DFT results

1. KY3Zn4Te2 [R-3m], compare: mixture: BEEF-vdW against the same mixture energy in BEEF-vdW above the mixture of its competing phases 33 meV per atom
2. Sr2MgGe2 [P4/mbm], compare: mixture: BEEF-vdW against the same mixture energy in BEEF-vdW above the mixture of its competing phases 106 meV per atom